{"compound": "monoclinic strontium tungstate", "space_group": "No. 15", "system": "Sc_Sr, 1 of 4 replaced", "method": "r2SCAN meta-GGA", "remark": "doubtful: differences from other cells or methods may come from unequal k-meshes, smearings or other settings", "largest single-site spin moment (m_max) [μB]": 0.364}
{"compound": "kappa-phase Mo4Zr9O3", "method": "PBEsol+U", "electronic density of states near the Fermi level (within about 0.4 eV) [states/eV per atom]": 0.692}
{"compound": "L10 IrV", "space_group": "No. 123", "system": "Al_Ir, 1 of 16 replaced", "method": "MS-B86bl", "electronic density of states near the Fermi level (within about 0.4 eV) [states/eV per atom]": 0.900}
{"compound": "hexagonal Bi3Ga3Zr10", "space_group": "No. 189", "system": "neutral v_Ga, 32 atoms/cell", "method": "r2SCAN meta-GGA", "electronic density of states near the Fermi level (within about 0.4 eV) [states/eV per atom]": 0.704}
{"compound": "Mg2In9Ga", "space_group": "P4/mmm", "system": "Zn substituting for Mg, 1 in 4", "method": "r2SCAN meta-GGA", "cell length a [Å]": 4.572, "lattice parameter c [Å]": 13.84, "mean distance between the dopant and its 12 nearest neighbours [Å]": 3.210, "ΔV/V (per-atom volumes) [%]": -0.662}
{"compound": "Mg4Pd2GaAl", "space_group": "P-6m2", "method": "DFT (PBEsol)", "volume per atom [Å³/atom]": 17.8}
{"compound": "cubic AlNiCuTi", "space_group": "No. 216", "method": "r2SCAN meta-GGA", "volume per atom [Å³/atom]": 12.9}
{"compound": "tetragonal Al4NiPt2Ru", "space_group": "No. 139", "system": "neutral Ru_Ni, 32-atom cell, chemical potentials of the pure elements", "method": "r2SCAN meta-GGA", "E_form [eV]": -0.71}
{"compound": "trigonal Mo2VTiN4(11-20) slab", "space_group": "No. 156", "system": "7.0 Å thick layer", "method": "HSE06 hybrid DFT", "remark": "doubtful: it includes the strain energy of another functional's geometry", "surface formation energy [J m⁻²]": 2.50}
{"compound": "tetragonal In2GeSTe2(110) slab", "space_group": "No. 107", "system": "8.9 Å thick layer", "method": "r2SCAN meta-GGA", "remark": "doubtful: the cell's symmetry or starting geometry may have kept it from a lower structure", "surface formation energy [J m⁻²]": 0.15}
{"compound": "tetragonal Cu4NiPt4(001) slab", "space_group": "No. 139", "system": "5.5 Å thick layer", "method": "DFT (PBEsol)", "average nearest-neighbor distance [Å]": 2.563, "slab thickness d between the centres of the outermost atoms [Å]": 3.656, "min. internuclear distance [Å]": 2.532}
{"compound": "trigonal Sn2PtSc6", "space_group": "No. 157", "system": "neutral v_Sc (13-fold site), 27 atoms/cell", "method": "HSE06 hybrid DFT", "electronic density of states near the Fermi level (within about 0.4 eV) [states/eV per atom]": 0.726}
{"compound": "monoclinic PtMnSe3S", "space_group": "No. 6", "method": "rev-vdW-DF2", "volume per atom [Å³/atom]": 19.9}
{"compound": "monoclinic Mo2WNbTe8", "space_group": "No. 6", "system": "As_Te (site 7 of 8), 1 of 32 replaced", "method": "PET-OMat-S (machine-learned potential)", "remark": "doubtful: it includes the strain energy of another functional's geometry", "substitution energy [eV]": 0.30}
{"compound": "chalcopyrite CdSnP2", "space_group": "I-42d", "system": "Ti substituting for Sn, 1 in 8", "method": "r2SCAN meta-GGA", "substitution energy [eV]": -0.98}
{"compound": "tetragonal Bi4Y5Se(110) slab", "space_group": "No. 87", "system": "20.6 Å thick layer", "method": "DFT-LDA", "remark": "doubtful: it includes the strain energy of another functional's geometry", "surface formation energy [J m⁻²]": 1.01}